orthorhombic ordered VSe0.5S0.5 in Pmc2_1, No. 26; LDA (remark: doubtful: it includes the strain energy of another functional's geometry); energy of mixing from VS and VSe in the Pnma structure 41.58 meV/atom